Relaxed structures from a DFT study of Re at the coincidence interface of Cu(111) with N-terminated WC-type TaN(0001)

They can include metastable forms and reference structures, such as a clean host or a free molecule. Learned potentials proposed many of the starting structures, and made any amorphous part.

A periodic cell (Cu83N36ReTa27), relaxed in r2SCAN with the first 30 atoms held:
147
Lattice="7.5849 4.3791 0 -7.5849 4.3791 0 0 0 23.9352" pbc="T T T"
Ta 0.839 1.458 19.832
Ta -1.682 2.921 19.832
Ta 3.375 2.921 19.832
Ta -4.218 4.385 19.832
Ta 0.839 4.386 19.832
Ta 5.896 4.386 19.832
Ta -1.69 5.837 19.832
Ta 3.367 5.837 19.832
Ta 0.846 7.3 19.832
N -3.373 2.922 20.979
N 1.684 2.921 20.979
N -0.844 7.301 20.979
N -0.844 1.462 21.097
N -5.901 4.381 21.088
N -0.844 4.381 21.088
N 4.212 4.381 21.088
N -3.372 5.841 21.097
N 1.684 5.841 21.097
Cu 0.449 0.778 22.65
Cu -0.899 2.923 22.65
Cu 4.158 2.923 22.65
Cu -4.611 5.063 22.65
Cu 0.446 5.063 22.65
Cu 5.502 5.063 22.65
Cu -2.079 5.157 22.65
Cu 2.977 5.157 22.65
Cu 1.63 7.302 22.65
Cu -3.373 2.922 22.855
Cu 1.684 2.921 22.855
Cu -0.844 7.301 22.855
Cu -2.108 2.184 0.839
Cu 0.391 2.211 0.837
Cu 2.947 2.185 0.839
Cu -5.908 4.395 0.771
Cu -3.366 4.412 0.834
Cu -0.853 4.395 0.77
Cu 1.692 4.412 0.835
Cu 4.204 4.395 0.771
Cu 6.749 4.412 0.834
Cu -2.137 6.591 0.837
Cu 0.417 6.563 0.839
Cu 2.918 6.59 0.836
Cu -0.856 1.491 2.899
Cu 1.667 1.486 2.877
Cu -4.654 3.687 2.876
Cu -2.116 3.681 2.875
Cu 0.403 3.688 2.874
Cu 2.942 3.684 2.877
Cu 5.46 3.687 2.875
Cu -3.387 5.871 2.895
Cu -0.862 5.864 2.879
Cu 1.669 5.872 2.898
Cu 4.195 5.864 2.876
Cu 0.414 8.061 2.874
Cu 0.406 0.776 4.942
Cu -3.393 2.967 4.938
Cu -0.862 2.968 4.938
Cu 1.666 2.967 4.936
Cu 4.196 2.968 4.938
Cu -4.655 5.157 4.94
Cu -2.13 5.155 4.939
Cu 0.401 5.158 4.941
Cu 2.928 5.161 4.944
Cu 5.457 5.16 4.939
Cu -0.86 7.347 4.936
Cu 1.669 7.348 4.944
Cu 0.392 2.249 7.004
Cu -2.135 2.257 7
Cu 2.929 2.25 7
Cu -5.918 4.442 6.995
Cu -3.403 4.446 7.009
Cu -0.872 4.444 6.982
Cu 1.655 4.445 6.998
Cu 4.189 4.441 6.979
Cu 6.718 4.449 6.994
Cu -2.134 6.624 6.996
Cu 0.405 6.633 7.002
Cu 2.923 6.637 7.025
Cu -2.129 3.741 9.043
Cu 0.364 3.722 9.047
Cu 2.918 3.742 9.028
Cu 5.446 3.722 9.028
Cu -0.852 5.902 9.042
Cu 0.396 8.121 9.044
Cu -0.902 1.545 9.081
Cu 1.662 1.514 9.057
Cu -4.682 3.748 9.106
Cu -3.399 5.919 9.11
Cu 1.655 5.901 9.099
Cu 4.189 5.89 9.056
Cu -3.41 3.005 10.995
Cu 1.659 2.977 10.966
Cu -0.881 7.368 10.977
Cu 0.313 0.861 11.106
Cu 4.159 3.077 11.094
Cu -2.069 5.215 11.134
Cu 1.577 7.312 11.145
Cu -0.935 2.997 11.164
Cu 0.427 5.108 11.183
Cu 2.928 5.229 11.169
Cu 5.447 5.171 11.176
Re -4.678 5.167 11.374
N -0.822 1.448 12.745
N -5.844 4.345 12.749
N -0.854 4.38 12.739
N 4.218 4.36 12.739
N 1.691 5.849 12.745
N 1.69 2.919 12.849
N -3.384 5.771 12.762
N -3.359 2.903 12.877
N -0.837 7.285 12.852
Ta 0.849 1.458 14.019
Ta -1.666 2.916 14.005
Ta 3.373 2.914 14.02
Ta 0.837 4.39 14.005
Ta 5.901 4.377 14.002
Ta -1.674 5.832 14.024
Ta 3.366 5.823 14.004
Ta 0.84 7.284 14.027
Ta -4.2 4.353 14.078
N -0.838 1.457 15.494
N -3.367 2.913 15.516
N 1.689 2.915 15.503
N -5.904 4.378 15.514
N -0.841 4.377 15.498
N 4.216 4.375 15.493
N -3.368 5.842 15.515
N 1.686 5.837 15.499
N -0.841 7.295 15.504
Ta 0.845 1.458 16.924
Ta -1.682 2.916 16.922
Ta 3.372 2.917 16.924
Ta -4.212 4.377 16.939
Ta 0.844 4.376 16.919
Ta 5.901 4.377 16.919
Ta -1.684 5.837 16.925
Ta 3.373 5.835 16.922
Ta 0.844 7.296 16.926
N -0.842 1.459 18.341
N -3.369 2.916 18.339
N 1.686 2.919 18.336
N -5.901 4.379 18.346
N -0.842 4.379 18.341
N 4.215 4.378 18.34
N -3.37 5.84 18.347
N 1.686 5.838 18.342
N -0.843 7.299 18.336

A periodic cell (Cu83N36ReTa27), relaxed in r2SCAN with the first 30 atoms held:
147
Lattice="7.5849 4.3791 0 -7.5849 4.3791 0 0 0 23.9352" pbc="T T T"
Ta 0.839 1.458 19.832
Ta -1.682 2.921 19.832
Ta 3.375 2.921 19.832
Ta -4.218 4.385 19.832
Ta 0.839 4.386 19.832
Ta 5.896 4.386 19.832
Ta -1.69 5.837 19.832
Ta 3.367 5.837 19.832
Ta 0.846 7.3 19.832
N -3.373 2.922 20.979
N 1.684 2.921 20.979
N -0.844 7.301 20.979
N -0.844 1.462 21.097
N -5.901 4.381 21.088
N -0.844 4.381 21.088
N 4.212 4.381 21.088
N -3.372 5.841 21.097
N 1.684 5.841 21.097
Cu 0.449 0.778 22.65
Cu -0.899 2.923 22.65
Cu 4.158 2.923 22.65
Cu -4.611 5.063 22.65
Cu 0.446 5.063 22.65
Cu 5.502 5.063 22.65
Cu -2.079 5.157 22.65
Cu 2.977 5.157 22.65
Cu 1.63 7.302 22.65
Cu -3.373 2.922 22.855
Cu 1.684 2.921 22.855
Cu -0.844 7.301 22.855
Cu -2.104 2.17 0.838
Cu 0.399 2.197 0.838
Cu 2.953 2.168 0.838
Cu -5.903 4.381 0.772
Cu -3.356 4.397 0.837
Cu -0.844 4.378 0.772
Cu 1.698 4.397 0.838
Cu 4.214 4.381 0.772
Cu 6.755 4.396 0.838
Cu 0.427 6.549 0.838
Cu -2.131 6.577 0.839
Cu 2.927 6.574 0.839
Cu -0.844 1.463 2.894
Cu 1.683 1.456 2.881
Cu -4.642 3.659 2.873
Cu -2.103 3.652 2.88
Cu 0.419 3.657 2.88
Cu 2.959 3.654 2.873
Cu 5.475 3.655 2.882
Cu -3.373 5.841 2.905
Cu -0.848 5.831 2.873
Cu 1.684 5.841 2.906
Cu 4.209 5.836 2.881
Cu 0.426 8.029 2.878
Cu 0.424 0.733 4.937
Cu -3.376 2.93 4.939
Cu -0.838 2.925 4.937
Cu 1.699 2.929 4.938
Cu 0.423 5.109 4.949
Cu 2.957 5.115 4.949
Cu 5.48 5.114 4.938
Cu -0.838 7.292 4.939
Cu 1.687 7.307 4.949
Cu 4.221 2.927 4.95
Cu -4.636 5.116 4.951
Cu -2.104 5.11 4.951
Cu -2.11 2.203 6.991
Cu 0.436 2.197 6.991
Cu 2.965 2.199 7.017
Cu -5.896 4.386 6.997
Cu -3.376 4.392 7.017
Cu -0.839 4.383 6.997
Cu 1.695 4.392 7.013
Cu 4.219 4.384 6.998
Cu 6.744 4.373 6.991
Cu -2.105 6.563 7.017
Cu 0.431 6.564 7.013
Cu 2.944 6.575 7.013
Cu 1.72 1.448 9.07
Re -0.841 1.464 9.104
Cu 5.449 3.635 9.071
Cu -4.651 3.652 9.068
Cu -2.105 3.691 9.07
Cu 0.42 3.678 9.059
Cu 2.959 3.671 9.069
Cu -3.368 5.843 9.122
Cu -0.828 5.829 9.068
Cu 1.688 5.844 9.119
Cu 4.197 5.827 9.06
Cu 0.448 8.025 9.06
Cu -3.355 2.908 10.99
Cu 1.666 2.92 10.99
Cu -0.835 7.324 10.99
Cu 0.468 0.766 11.216
Cu -0.891 2.947 11.216
Cu 4.134 2.909 11.194
Cu -4.581 5.05 11.194
Cu 0.45 5.091 11.193
Cu 2.96 5.146 11.192
Cu 5.486 5.059 11.218
Cu -2.075 5.19 11.194
Cu 1.655 7.292 11.193
N -0.843 1.463 12.773
N -5.901 4.387 12.752
N -0.845 4.379 12.752
N 4.218 4.383 12.752
N -3.372 5.842 12.764
N 1.685 5.843 12.761
N -3.37 2.931 12.869
N 1.691 2.918 12.87
N -0.851 7.299 12.869
Ta 0.842 1.459 14.017
Ta -1.683 2.924 14.016
Ta 3.376 2.923 14.019
Ta -4.217 4.386 14.019
Ta 0.841 4.385 14.015
Ta 5.897 4.384 14.017
Ta -1.688 5.836 14.019
Ta 3.369 5.838 14.015
Ta 0.846 7.302 14.015
N -0.844 1.462 15.51
N -3.373 2.922 15.511
N 1.686 2.923 15.511
N -5.9 4.381 15.504
N -0.843 4.382 15.504
N 4.213 4.382 15.504
N -3.372 5.841 15.506
N 1.685 5.841 15.505
N -0.842 7.299 15.511
Ta 0.842 1.463 16.925
Ta -1.687 2.921 16.925
Ta 3.37 2.922 16.925
Ta -4.215 4.382 16.925
Ta 0.842 4.381 16.924
Ta 5.899 4.381 16.925
Ta -1.686 5.841 16.925
Ta 3.37 5.841 16.924
Ta 0.842 7.301 16.924
N -0.844 1.462 18.344
N -3.372 2.922 18.338
N 1.685 2.921 18.338
N -5.901 4.382 18.343
N -0.844 4.381 18.343
N 4.213 4.382 18.343
N -3.372 5.841 18.344
N 1.685 5.841 18.344
N -0.844 7.301 18.338

A periodic cell (Cu83N36ReTa27), relaxed in r2SCAN with the first 30 atoms held:
147
Lattice="7.5849 4.3791 0 -7.5849 4.3791 0 0 0 23.9352" pbc="T T T"
Ta 0.839 1.458 19.832
Ta -1.682 2.921 19.832
Ta 3.375 2.921 19.832
Ta -4.218 4.385 19.832
Ta 0.839 4.386 19.832
Ta 5.896 4.386 19.832
Ta -1.69 5.837 19.832
Ta 3.367 5.837 19.832
Ta 0.846 7.3 19.832
N -3.373 2.922 20.979
N 1.684 2.921 20.979
N -0.844 7.301 20.979
N -0.844 1.462 21.097
N -5.901 4.381 21.088
N -0.844 4.381 21.088
N 4.212 4.381 21.088
N -3.372 5.841 21.097
N 1.684 5.841 21.097
Cu 0.449 0.778 22.65
Cu -0.899 2.923 22.65
Cu 4.158 2.923 22.65
Cu -4.611 5.063 22.65
Cu 0.446 5.063 22.65
Cu 5.502 5.063 22.65
Cu -2.079 5.157 22.65
Cu 2.977 5.157 22.65
Cu 1.63 7.302 22.65
Cu -3.373 2.922 22.855
Cu 1.684 2.921 22.855
Cu -0.844 7.301 22.855
Cu -2.098 2.172 0.834
Cu 0.399 2.195 0.837
Cu 2.953 2.172 0.835
Cu -5.899 4.382 0.771
Cu -3.357 4.397 0.837
Cu -0.845 4.382 0.771
Cu 1.702 4.399 0.836
Cu 4.214 4.381 0.772
Cu 6.756 4.397 0.837
Cu 0.428 6.548 0.835
Cu -2.129 6.578 0.837
Cu 2.928 6.578 0.838
Cu -0.842 1.462 2.898
Cu 1.684 1.456 2.877
Cu -4.636 3.66 2.883
Cu -2.1 3.656 2.875
Cu 0.421 3.66 2.87
Cu 2.96 3.656 2.876
Cu 5.477 3.659 2.884
Cu -3.375 5.848 2.892
Cu -0.845 5.838 2.876
Cu 1.689 5.846 2.898
Cu 4.219 5.841 2.872
Cu 0.431 8.028 2.871
Cu 0.428 0.725 4.934
Cu -3.359 2.931 4.946
Cu -0.836 2.928 4.932
Cu 1.695 2.928 4.929
Cu 4.217 2.932 4.947
Cu -4.632 5.123 4.948
Cu -2.112 5.125 4.929
Cu 0.429 5.122 4.931
Cu 2.967 5.125 4.934
Cu 5.488 5.122 4.949
Cu -0.834 7.304 4.946
Cu 1.695 7.305 4.949
Cu -2.085 2.202 7.015
Cu 0.433 2.174 6.979
Cu 2.963 2.202 7.021
Cu -5.89 4.381 6.995
Cu -3.375 4.401 7.009
Cu -0.858 4.407 6.952
Cu 1.711 4.401 6.979
Cu 4.232 4.396 6.995
Cu 6.75 4.388 7.013
Cu -2.113 6.582 7.008
Cu 0.44 6.577 7.014
Cu 2.967 6.578 7.012
Re 0.407 3.662 9.025
Cu -0.84 1.444 9.135
Cu 1.713 1.441 9.07
Cu -4.647 3.657 9.061
Cu -2.119 3.683 9.065
Cu 2.984 3.682 9.073
Cu 5.468 3.656 9.062
Cu -3.361 5.848 9.13
Cu 4.243 5.836 9.063
Cu -0.838 5.861 9.056
Cu 1.716 5.865 9.13
Cu 0.438 8.052 9.065
Cu -3.365 2.918 10.989
Cu 1.685 2.924 11.022
Cu -0.831 7.302 10.991
Cu 0.463 0.77 11.198
Cu -0.88 2.9 11.202
Cu 4.178 2.902 11.197
Cu 5.51 5.045 11.197
Cu -4.587 5.063 11.194
Cu -2.056 5.146 11.195
Cu 0.491 5.063 11.208
Cu 2.999 5.153 11.193
Cu 1.654 7.308 11.197
N -0.847 1.459 12.762
N -5.902 4.385 12.752
N -0.843 4.385 12.762
N 4.214 4.384 12.753
N -3.373 5.838 12.755
N 1.679 5.844 12.767
N -3.377 2.923 12.865
N 1.696 2.92 12.887
N -0.843 7.3 12.868
Ta 0.837 1.456 14.021
Ta -1.681 2.92 14.014
Ta 3.38 2.922 14.019
Ta -4.217 4.383 14.014
Ta 0.84 4.384 14.025
Ta 5.898 4.382 14.017
Ta -1.689 5.837 14.014
Ta 3.368 5.835 14.017
Ta 0.846 7.301 14.019
N -0.843 1.461 15.506
N -3.371 2.921 15.509
N 1.686 2.92 15.515
N -5.901 4.38 15.505
N -0.843 4.379 15.507
N 4.214 4.381 15.505
N -3.371 5.839 15.505
N 1.685 5.841 15.506
N -0.843 7.3 15.511
Ta 0.842 1.462 16.926
Ta -1.687 2.921 16.924
Ta 3.37 2.921 16.925
Ta -4.214 4.38 16.923
Ta 0.842 4.38 16.927
Ta 5.899 4.38 16.924
Ta -1.686 5.84 16.924
Ta 3.371 5.841 16.924
Ta 0.842 7.3 16.925
N -0.844 1.462 18.344
N -3.372 2.921 18.338
N 1.685 2.921 18.339
N -5.9 4.381 18.343
N -0.844 4.381 18.344
N 4.213 4.381 18.343
N -3.372 5.84 18.344
N 1.685 5.841 18.345
N -0.844 7.3 18.338

A periodic cell (Cu83N36ReTa27), relaxed in r2SCAN with the first 30 atoms held:
147
Lattice="7.5849 4.3791 0 -7.5849 4.3791 0 0 0 23.9352" pbc="T T T"
Ta 0.839 1.458 19.832
Ta -1.682 2.921 19.832
Ta 3.375 2.921 19.832
Ta -4.218 4.385 19.832
Ta 0.839 4.386 19.832
Ta 5.896 4.386 19.832
Ta -1.69 5.837 19.832
Ta 3.367 5.837 19.832
Ta 0.846 7.3 19.832
N -3.373 2.922 20.979
N 1.684 2.921 20.979
N -0.844 7.301 20.979
N -0.844 1.462 21.097
N -5.901 4.381 21.088
N -0.844 4.381 21.088
N 4.212 4.381 21.088
N -3.372 5.841 21.097
N 1.684 5.841 21.097
Cu 0.449 0.778 22.65
Cu -0.899 2.923 22.65
Cu 4.158 2.923 22.65
Cu -4.611 5.063 22.65
Cu 0.446 5.063 22.65
Cu 5.502 5.063 22.65
Cu -2.079 5.157 22.65
Cu 2.977 5.157 22.65
Cu 1.63 7.302 22.65
Cu -3.373 2.922 22.855
Cu 1.684 2.921 22.855
Cu -0.844 7.301 22.855
Cu -2.102 2.17 0.837
Cu 0.4 2.197 0.834
Cu 2.956 2.171 0.833
Cu -5.9 4.381 0.769
Cu -3.355 4.397 0.836
Cu -0.844 4.382 0.77
Cu 1.7 4.398 0.832
Cu 4.214 4.381 0.769
Cu 6.756 4.398 0.836
Cu -2.129 6.576 0.837
Cu 0.428 6.55 0.836
Cu 2.928 6.578 0.837
Cu -0.839 1.467 2.894
Cu 1.685 1.457 2.87
Cu -4.636 3.659 2.877
Cu -2.098 3.654 2.876
Cu 0.42 3.659 2.871
Cu 2.959 3.654 2.869
Cu 5.478 3.658 2.877
Cu -3.372 5.844 2.894
Cu -0.844 5.837 2.877
Cu 1.687 5.841 2.894
Cu 4.212 5.836 2.877
Cu 0.429 8.033 2.876
Cu 0.432 0.737 4.936
Cu -3.363 2.925 4.941
Cu -0.834 2.929 4.94
Cu 1.693 2.926 4.927
Cu 4.219 2.93 4.936
Cu -4.631 5.116 4.94
Cu -2.108 5.119 4.936
Cu 0.426 5.113 4.936
Cu 2.957 5.113 4.94
Cu 5.492 5.121 4.934
Cu -0.836 7.305 4.944
Cu 1.694 7.298 4.935
Cu -2.085 2.206 7.007
Cu 0.43 2.195 6.995
Cu 2.964 2.198 6.994
Cu -5.89 4.366 6.974
Cu -3.373 4.393 7.006
Cu -0.852 4.4 6.974
Cu 1.693 4.391 6.993
Cu 4.244 4.399 6.973
Cu 6.763 4.397 7.004
Cu -2.109 6.582 7.005
Cu 0.434 6.564 7.004
Cu 2.961 6.564 7.008
Cu 1.703 1.42 9.007
Cu 0.387 3.678 9.008
Cu 3 3.688 9.003
Cu 5.5 3.677 9.049
Cu 0.443 8.02 9.049
Cu -0.82 1.483 9.117
Cu -4.644 3.633 9.059
Cu -2.109 3.69 9.058
Cu -0.851 5.848 9.05
Cu 1.705 5.833 9.117
Cu 4.259 5.843 9.058
Cu -3.376 5.851 9.117
Cu -3.361 2.929 10.997
Re 1.699 2.93 11.001
Cu -0.833 7.308 10.994
Cu 0.444 0.728 11.137
Cu 4.231 2.943 11.135
Cu 0.422 5.117 11.138
Cu -0.9 2.943 11.182
Cu -4.599 5.053 11.183
Cu 5.536 5.088 11.189
Cu -2.091 5.172 11.19
Cu 3.009 5.171 11.182
Cu 1.647 7.284 11.189
N -0.867 1.465 12.772
N 1.684 2.921 12.839
N -5.883 4.36 12.765
N -0.873 4.38 12.765
N 4.225 4.412 12.765
N -3.361 5.821 12.77
N 1.697 5.863 12.771
N -3.372 2.923 12.874
N -0.844 7.302 12.875
Ta 0.828 1.436 14.021
Ta -1.676 2.921 14.013
Ta 3.401 2.925 14.019
Ta -4.219 4.391 14.013
Ta 0.825 4.407 14.02
Ta 5.901 4.377 14.024
Ta -1.684 5.846 14.024
Ta 3.364 5.834 14.014
Ta 0.837 7.302 14.024
N -0.839 1.46 15.506
N -3.372 2.922 15.511
N 1.684 2.922 15.496
N -5.903 4.384 15.505
N -0.84 4.383 15.504
N 4.212 4.378 15.504
N -3.373 5.846 15.505
N 1.68 5.839 15.506
N -0.844 7.301 15.524
Ta 0.843 1.464 16.923
Ta -1.687 2.922 16.925
Ta 3.367 2.922 16.923
Ta -4.215 4.382 16.925
Ta 0.843 4.379 16.923
Ta 5.898 4.381 16.927
Ta -1.687 5.842 16.927
Ta 3.37 5.841 16.925
Ta 0.841 7.301 16.927
N -0.844 1.463 18.344
N -3.373 2.922 18.337
N 1.684 2.922 18.337
N -5.9 4.382 18.343
N -0.844 4.38 18.343
N 4.211 4.381 18.343
N -3.374 5.841 18.344
N 1.685 5.84 18.344
N -0.844 7.301 18.338

A slab (Cu84N36ReTa27, net moment 0.6 μB), relaxed in r2SCAN with the first 30 atoms held:
148
Lattice="7.5849 4.3791 0 -7.5849 4.3791 0 0 0 35.15" pbc="T T F"
Ta 0.838 1.462 13.418
Ta -1.683 2.925 13.418
Ta 3.374 2.925 13.418
Ta -4.218 4.389 13.418
Ta 0.839 4.39 13.418
Ta 5.895 4.39 13.418
Ta -1.69 5.841 13.418
Ta 3.366 5.841 13.418
Ta 0.846 7.304 13.418
N -3.373 2.926 14.565
N 1.684 2.925 14.565
N -0.845 7.305 14.565
N -0.845 1.466 14.683
N -5.901 4.385 14.675
N -0.845 4.385 14.675
N 4.212 4.385 14.675
N -3.373 5.845 14.683
N 1.684 5.845 14.683
Cu 0.448 0.782 16.236
Cu -0.899 2.927 16.236
Cu 4.157 2.927 16.236
Cu -4.612 5.067 16.236
Cu 0.445 5.067 16.236
Cu 5.502 5.067 16.236
Cu -2.08 5.161 16.236
Cu 2.977 5.161 16.236
Cu 1.629 7.306 16.236
Cu -3.373 2.926 16.441
Cu 1.684 2.925 16.441
Cu -0.845 7.305 16.441
Re -0.002 0.005 5.526
N -0.846 1.468 6.315
N -5.898 4.385 6.314
N -0.846 7.302 6.315
N -3.386 2.903 6.446
N -0.819 4.385 6.446
N -3.386 5.868 6.446
N 1.663 2.89 6.471
N 4.253 4.385 6.471
N 1.663 5.88 6.471
Ta 3.374 2.917 7.466
Ta 0.831 4.386 7.466
Ta 3.374 5.853 7.466
Ta -1.709 2.963 7.553
Ta -4.173 4.385 7.553
Ta -1.709 5.808 7.553
Ta 0.849 1.48 7.655
Ta 5.881 4.386 7.655
Ta 0.849 7.291 7.656
N -0.843 1.463 9.095
N -3.366 2.938 9.1
N 1.681 2.921 9.107
N -5.905 4.385 9.095
N -0.859 4.386 9.1
N 4.218 4.385 9.107
N -3.366 5.833 9.099
N 1.681 5.85 9.107
N -0.843 7.308 9.095
Ta 0.843 1.469 10.521
Ta -1.688 2.927 10.503
Ta 3.369 2.925 10.498
Ta -4.214 4.385 10.503
Ta 0.84 4.385 10.498
Ta 5.894 4.385 10.521
Ta -1.688 5.844 10.503
Ta 3.37 5.846 10.498
Ta 0.842 7.302 10.521
N -0.845 1.467 11.935
N -3.374 2.924 11.92
N 1.686 2.93 11.923
N -5.901 4.385 11.934
N -0.842 4.385 11.925
N 4.207 4.385 11.928
N -3.374 5.847 11.926
N 1.686 5.841 11.929
N -0.845 7.304 11.929
Cu -5.903 4.384 18.298
Cu -0.846 4.384 18.298
Cu 4.21 4.384 18.298
Cu -2.104 2.174 18.366
Cu 0.397 2.2 18.365
Cu 2.953 2.174 18.366
Cu -3.359 4.4 18.365
Cu 1.697 4.4 18.365
Cu 6.754 4.4 18.365
Cu -2.131 6.579 18.365
Cu 0.424 6.554 18.366
Cu 2.925 6.579 18.365
Cu -0.847 1.465 20.435
Cu 1.678 1.457 20.411
Cu -4.644 3.659 20.411
Cu -2.104 3.655 20.411
Cu 0.413 3.659 20.411
Cu 2.953 3.655 20.411
Cu 5.47 3.659 20.411
Cu -3.376 5.844 20.435
Cu -0.85 5.836 20.411
Cu 1.681 5.844 20.435
Cu 4.207 5.836 20.411
Cu 0.424 8.034 20.411
Cu 0.419 0.734 22.486
Cu -3.374 2.924 22.473
Cu -0.846 2.926 22.486
Cu 1.682 2.924 22.473
Cu 4.21 2.926 22.486
Cu -4.641 5.113 22.486
Cu -2.11 5.113 22.486
Cu 0.416 5.113 22.486
Cu 2.947 5.113 22.486
Cu 5.473 5.113 22.486
Cu -0.846 7.303 22.473
Cu 1.682 7.306 22.486
Cu -2.111 2.194 24.548
Cu 0.419 2.195 24.548
Cu 2.945 2.195 24.548
Cu -3.375 4.383 24.548
Cu 1.682 4.383 24.548
Cu 6.738 4.383 24.548
Cu -2.11 6.574 24.548
Cu 0.417 6.574 24.548
Cu 2.947 6.574 24.548
Cu -5.904 4.384 24.551
Cu -0.847 4.384 24.551
Cu 4.21 4.384 24.551
Cu -0.845 1.465 26.608
Cu 1.683 1.465 26.609
Cu -4.638 3.655 26.609
Cu -2.109 3.654 26.609
Cu 0.419 3.655 26.609
Cu 2.947 3.654 26.609
Cu 5.476 3.654 26.609
Cu -3.374 5.844 26.608
Cu -0.845 5.844 26.609
Cu 1.683 5.844 26.608
Cu 4.211 5.844 26.609
Cu 0.419 8.034 26.609
Cu 0.417 0.734 28.65
Cu -3.375 2.924 28.65
Cu -0.847 2.924 28.65
Cu 1.682 2.924 28.65
Cu 4.21 2.924 28.65
Cu -4.639 5.113 28.65
Cu -2.111 5.113 28.65
Cu 0.417 5.113 28.65
Cu 2.946 5.113 28.65
Cu 5.474 5.113 28.65
Cu -0.847 7.303 28.65
Cu 1.682 7.303 28.65

A slab (Cu83N36ReTa27), relaxed in r2SCAN with the first 30 atoms held:
147
Lattice="7.5849 4.3791 0 -7.5849 4.3791 0 0 0 35.15" pbc="T T F"
Ta 0.838 1.462 13.418
Ta -1.683 2.925 13.418
Ta 3.374 2.925 13.418
Ta -4.218 4.389 13.418
Ta 0.839 4.39 13.418
Ta 5.895 4.39 13.418
Ta -1.69 5.841 13.418
Ta 3.366 5.841 13.418
Ta 0.846 7.304 13.418
N -3.373 2.926 14.565
N 1.684 2.925 14.565
N -0.845 7.305 14.565
N -0.845 1.466 14.683
N -5.901 4.385 14.675
N -0.845 4.385 14.675
N 4.212 4.385 14.675
N -3.373 5.845 14.683
N 1.684 5.845 14.683
Cu 0.448 0.782 16.236
Cu -0.899 2.927 16.236
Cu 4.157 2.927 16.236
Cu -4.612 5.067 16.236
Cu 0.445 5.067 16.236
Cu 5.502 5.067 16.236
Cu -2.08 5.161 16.236
Cu 2.977 5.161 16.236
Cu 1.629 7.306 16.236
Cu -3.373 2.926 16.441
Cu 1.684 2.925 16.441
Cu -0.845 7.305 16.441
N -0.844 1.464 6.496
N -3.372 2.924 6.496
N 1.685 2.924 6.496
N -5.9 4.383 6.496
N -0.844 4.383 6.495
N 4.213 4.383 6.496
N -3.372 5.843 6.496
N 1.685 5.843 6.495
N -0.844 7.303 6.496
Ta 0.84 1.467 7.539
Ta -1.688 2.927 7.539
Ta 3.369 2.927 7.539
Ta -4.216 4.386 7.539
Ta 0.84 4.386 7.539
Ta 5.897 4.386 7.539
Ta -1.688 5.846 7.539
Ta 3.368 5.846 7.539
Ta 0.84 7.306 7.539
N -0.845 1.466 9.103
N -3.373 2.926 9.104
N 1.683 2.926 9.104
N -5.902 4.386 9.103
N -0.845 4.386 9.103
N 4.212 4.386 9.103
N -3.373 5.845 9.103
N 1.683 5.845 9.103
N -0.845 7.305 9.104
Ta 0.841 1.466 10.509
Ta -1.688 2.926 10.509
Ta 3.369 2.925 10.509
Ta -4.216 4.385 10.509
Ta 0.841 4.385 10.509
Ta 5.897 4.385 10.509
Ta -1.687 5.845 10.509
Ta 3.369 5.845 10.509
Ta 0.841 7.305 10.509
N -0.845 1.466 11.931
N -3.373 2.925 11.925
N 1.684 2.925 11.925
N -5.902 4.385 11.93
N -0.845 4.386 11.931
N 4.212 4.385 11.93
N -3.373 5.845 11.932
N 1.684 5.845 11.931
N -0.845 7.305 11.925
Cu -5.899 4.384 18.298
Cu -0.845 4.384 18.298
Cu 4.213 4.383 18.299
Cu -2.1 2.175 18.365
Cu 0.399 2.198 18.366
Cu 2.954 2.175 18.365
Cu -3.357 4.398 18.367
Cu 1.7 4.4 18.366
Cu 6.755 4.401 18.366
Cu -2.128 6.578 18.366
Cu 0.427 6.551 18.364
Cu 2.927 6.578 18.366
Cu -0.843 1.464 20.437
Cu 1.683 1.456 20.411
Cu -4.639 3.658 20.413
Cu -2.099 3.655 20.413
Cu 0.418 3.659 20.409
Cu 2.957 3.655 20.412
Cu 5.474 3.658 20.414
Cu -3.374 5.845 20.433
Cu -0.846 5.835 20.412
Cu 1.685 5.843 20.436
Cu 4.214 5.837 20.411
Cu 0.429 8.031 20.409
Cu 0.429 0.731 22.485
Cu -3.362 2.928 22.475
Cu -0.837 2.928 22.488
Cu 1.691 2.925 22.473
Cu 4.216 2.931 22.487
Cu -4.635 5.115 22.488
Cu -2.103 5.116 22.485
Cu 0.425 5.113 22.487
Cu 2.958 5.115 22.484
Cu 5.486 5.115 22.488
Cu -0.838 7.3 22.475
Cu 1.693 7.301 22.487
Cu 2.957 2.193 24.549
Cu -5.893 4.377 24.549
Cu -3.368 4.387 24.547
Cu 4.226 4.388 24.549
Cu 6.75 4.377 24.547
Cu -2.105 6.577 24.546
Cu 0.427 6.576 24.548
Cu 2.963 6.577 24.547
Cu -2.103 2.194 24.551
Cu 0.43 2.189 24.551
Cu -0.84 4.387 24.554
Cu 1.697 4.385 24.55
Cu -0.853 1.438 26.618
Cu 1.708 1.437 26.618
Cu -4.628 3.652 26.605
Cu -2.13 3.651 26.62
Cu 2.986 3.652 26.618
Cu 5.484 3.654 26.605
Cu -3.367 5.844 26.609
Cu 4.222 5.844 26.613
Cu -0.85 5.869 26.618
Cu 1.705 5.868 26.616
Cu 0.428 8.029 26.61
Re 0.428 3.652 26.696
Cu 0.428 0.724 28.659
Cu -3.384 2.907 28.665
Cu -0.866 2.906 28.72
Cu 1.72 2.904 28.719
Cu 4.239 2.908 28.662
Cu -4.607 5.102 28.662
Cu -2.108 5.116 28.659
Cu 0.426 5.145 28.718
Cu 2.962 5.116 28.66
Cu 5.461 5.102 28.665
Cu -0.834 7.325 28.662
Cu 1.689 7.325 28.663
